HSE06 predicts that tetragonal SnBeN$_2$ in I-42d has a calculated least direct gap of 2.45 eV and a calculated band gap with spin-orbit coupling of 2.44 eV. HSE06 gives rhombohedral Bi$_2$TeS$_2$ in R-3m a calculated least direct gap of 1.81 eV and a calculated band gap with spin-orbit coupling of 0.50 eV.